DFT results

1. Ni3Sc2Zn in P6_3/mmc, (10-10) surface plane, 8.6 Å thick film: PBEsol work function 3.54 eV
2. As2LaPd7 in I4/mmm, (100) surface plane, 4.1 Å thick film: PBEsol work function 4.07 eV
3. titanium(III) oxychloride in Pmmn, freestanding sheet, 2 ML: LDA work function 5.47 eV
4. B2 CuGd, (110) surface plane, 14.6 Å thick film: HSE06 work function 3.09 eV
5. Ni4Rh3, film with its surfaces parallel to the (001) planes, ≈12-Å-thick layer, film plane {100} in the underlying cubic frame, outermost Rh exchanged for Ir: r2SCAN (remark: doubtful) work function 5.58 eV
6. Co2Ge3, film with its surfaces parallel to the (010) planes, ~10 Å thick, outermost Ge replaced by Si: PBEsol work function 4.64 eV
7. Ag4Sc5Zn in P4/mmm, (110) surface plane, 7.2 Å thick film: PBEsol work function 3.68 eV
8. molybdenum dinitride in P-6m2, (11-20) surface plane, 8.7 Å thick film: vdW-DF3-opt1 work function 3.69 eV
9. Al5In in P4/mmm, (110) surface plane, 4.2 Å thick film: r2SCAN+rVV10 work function 4.42 eV
10. Ta3NbMn2 in P4/mmm, (110) surface, 8.7 Å film: LDA work function 4.26 eV
11. AlRh2Ta in P4/mmm, (110) surface plane, 6.1 Å thick film: r2SCAN+SOC work function 4.66 eV
12. Rh2AgZn3 in P4/mmm, (110) surface, 8.6 Å film: PBEsol work function 4.76 eV
13. Sn2S2SeTe in Pm, sheet, 2 layers: r2SCAN+D3(BJ) (remark: doubtful) work function 5.86 eV
14. Ir3Rh in I4/mmm, (100) surface plane, 5.7 Å thick film: r2SCAN work function 5.34 eV
15. Ag4AuSn in Amm2, (110) surface plane, 7.7 Å thick film: HSE06 (remark: doubtful: the cells may differ in a second way, such as a distortion that only some of them made, so their differences needn't come from the stated change) work function 4.50 eV
16. CFe2Sn2Y2 in C2/m, (010) surface plane, 8.1 Å thick film: HSE06 (remark: doubtful) work function 4.12 eV